Within LAK on r2SCAN geometries, an In atom (bonded to 5 O; 3.41 Å from the defect) at interstitial H (charge +1; as a hydroxyl; nearest metals In at 2.5 Å, Ga at 2.5 Å, In at 2.6 Å, In at 2.7 Å and Zn at 2.8 Å) in amorphous In-Ga-Zn oxide (In:Ga:Zn = 3:1:2) (remark: such values missed their lab check, which had only other elements; a learned potential made the glass) is found to have a quadrupole coupling constant C_Q of ¹¹⁵In of 204 MHz.
Within r2SCAN, an In atom (with a share of the trapped electrons; neighbours O at 2.14, 2.22 and 2.27 Å; nearest metal Ga at 3.00 Å; 1.71 Å from the defect) at an O vacancy holding one H (charge -1; as H on metal; the missing O was bonded to 2 In, 1 Ga and 1 Zn; nearest metals In at 1.7 Å, Ga at 2.0 Å, In at 2.4 Å, Zn at 2.7 Å and Zn at 3.4 Å) in reduced-density amorphous InGaZnO₄ (ρ = 4.75 g cm⁻³) (remark: such values missed their lab check, which had only other elements; a learned potential made the glass; it may ionize in a larger cell; metals trap two of the electrons, and in HSE06 such forms are almost never as stable as charge +1; the sign means little, as η is near 1) is found to have a quadrupole coupling constant C_Q of ¹¹⁵In of 310 MHz and a η (EFG) of 0.91.